First-principles data

Formula; Space group; Theory; Remark; Mean electron mass [m_e]
Mg3ICl5; #157; r2SCAN; -; 0.37
MgHgCd3Se5; #8; PBEsol; -; 0.05
Al3PSbAs; #8; PBE; -; 0.15
HfTiSnSiO8; I-4m2; PBE+U+D3(BJ)-ATM; -; 0.89
Th4O4Se3S; #107; PBEsol; -; 0.46
ZnMgSe2; #156; PBE; -; 0.14
Nb2NaKO6; #146; PBE; doubtful; 3.36
GaIn2AlO6; #146; MS2; -; 0.22